Simulation summary

The initial uptake of (2,4-dimethylpentadienyl)(ethylcyclopentadienyl)ruthenium with no inhibitor on bare cubic TaN(100), distorted versus amorphous SiO2 with 4.1 OH per nm² (precursor partial pressure 10 Pa) was studied in transition-state theory on r2SCAN+rVV10 (no better than guessing on published processes) (remark: this method missed its lab check on sticking probabilities; first steps on ideal surfaces, not a film's selectivity; one patch of a glass that a learned potential made; the limits are for a further step that takes 1 s or no time; the slab has a lower form; this approach missed its lab check on selectivity; uptake on SiO2 is rough; uptake on TaN(100) may be too high), where its lower limit of log10 of the uptake rate on TaN(100) over that on SiO2 at 150 °C equals 0.0 and its upper bound on log10(r_TaN(100)/r_SiO2) at 150 °C equals 7.8.